| crystal | space group | method | density [g/cm³] | energy above the convex hull of competing phases [meV per atom] | DOS(E_F) [per eV per atom] |
|---|---|---|---|---|---|
| NbNi3 | Pmmn | r²SCAN | 9.25 | -77 | 0.63 |
| C2 U1 Zr1 | R-3m, No. 166 | LDA | 10.89 | 39 | 0.67 |